Calculated properties

1. TiOCl (space group Pmmn): rev-vdW-DF2 spin moment of Ti 0.00 μB